| compound | symmetry | theory | remark | energy of formation [eV/atom] | experiment |
|---|---|---|---|---|---|
| beta-gallium selenide | P6$_3$/mmc | SCAN | doubtful: it includes the strain energy of another functional's geometry | -0.63 | GaSe (phase not stated): formation enthalpy -145 kJ/mol (single crystal, 298.15 K, combustion and synthesis calorimetry) |